Task: estimate the r²SCAN+U+rVV10 result for NH₄FePO₄·H₂O (Pc, monoclinic).
Answer: calculated bandgap energy 3.34 eV

Q: What does HSE06 give for MnGe₂Se₄ (R3̄m, rhombohedral)?
A: The calculated bandgap energy is 0.00 eV.